First-principles data

Q: What does PET-OMat-S+D3(BJ) (machine-learned potential) give for CISb (Pmmn, #59) (remark: doubtful: it relaxed to a cell whose proportions differ from the given one's by over 8%)?
A: The heat of formation is 1.3 eV atom⁻¹.

Q: What does RPA@r²SCAN give for CaNi3Si2 (P6/mmm)?
A: The heat of formation is -0.5 eV atom⁻¹.

Q: What does MS-B86bl give for TaPtSi (Pnma, #62)?
A: The heat of formation is -0.7 eV atom⁻¹.

Q: What does PET-OMAD-S (machine-learned potential) give for ZrTa3Si2C6 (P3m1, #156)?
A: The heat of formation is 0.0 eV atom⁻¹.

Q: What does DFT (PBEsol) give for HfTa2C (Cmmm)?
A: The heat of formation is -0.5 eV atom⁻¹.

Task: estimate the hybrid DFT (HSE06) result for In2PdHg2Cl8 (C2/m, #12) (remark: doubtful: it includes the strain energy of another functional's geometry).
Answer: heat of formation -0.8 eV atom⁻¹

Q: What does DFT (r2SCAN) give for Lu4CGa2 (I4/mmm, #139)?
A: The heat of formation is -0.6 eV atom⁻¹.

Q: What does DFT (r2SCAN) give for MgIn2GeN4 (Pmm2, #25)?
A: The heat of formation is -0.1 eV atom⁻¹.

Q: What does PET-OMat-S (machine-learned potential) give for ScNiTiSi2 (C2/m, #12)?
A: The heat of formation is -0.8 eV atom⁻¹.

Task: estimate the SevenNet-l3i5 (machine-learned potential) result for MnCN2 (P-6m2).
Answer: heat of formation -0.1 eV atom⁻¹

Q: What does r²SCAN+D3(BJ) give for TiSnSe2Te2 (P2/m)?
A: The heat of formation is -0.6 eV atom⁻¹.

Q: What does PET-OMat-S (machine-learned potential) give for MnCoN2 (I-42d, #122)?
A: The heat of formation is -0.3 eV atom⁻¹.

Task: estimate the DFT (r2SCAN) result for PdAg3Au3In5 (P3m1).
Answer: heat of formation -0.1 eV atom⁻¹

Task: estimate the DFT (PBEsol) result for Fe3Co2PtNi2 (Fmmm, #69).
Answer: heat of formation -0.1 eV atom⁻¹

Q: What does DFT (r2SCAN) give for RaZn2P2 (P-3m1, #164)?
A: The heat of formation is -0.7 eV atom⁻¹.

Q: What does LAK give for Ba3Lu2S6 (I4/mmm, #139)?
A: The heat of formation is -2.4 eV atom⁻¹.

Task: estimate the DFT (r2SCAN) result for NiPtGe2 (P21/m, #11).
Answer: heat of formation -0.2 eV atom⁻¹

Task: estimate the hybrid DFT (HSE06) result for Ca8Bi3PO2 (Amm2).
Answer: heat of formation -1.7 eV atom⁻¹

Q: What does DFT (r2SCAN) give for In2Al4As5P (P3m1, #156)?
A: The heat of formation is -0.5 eV atom⁻¹.

Q: What does DFT-LDA give for MgPtSi (Pnma, #62) (remark: doubtful: it includes the strain energy of another functional's geometry)?
A: The heat of formation is -0.7 eV atom⁻¹.

Q: What does hybrid DFT (HSE06) give for K2CaPbBr6 (Fm-3m)?
A: The heat of formation is -1.7 eV atom⁻¹.

Task: estimate the TM result for CaO2 (C2/c, #15) (remark: doubtful: it includes the strain energy of another functional's geometry).
Answer: heat of formation -2.1 eV atom⁻¹
In experiments on CaO2 (I4/mmm), the formation enthalpy is -661 kJ/mol, or -2.28 eV/atom (298 K).

Q: What does WC give for Hf4FeCu3 (Pmmm, #47) (remark: doubtful: it includes the strain energy of another functional's geometry)?
A: The heat of formation is -0.2 eV atom⁻¹.

Q: What does DFT-LDA give for Ta3Cu5 (Cmmm, #65) (remark: doubtful: it includes the strain energy of another functional's geometry)?
A: The heat of formation is 0.2 eV atom⁻¹.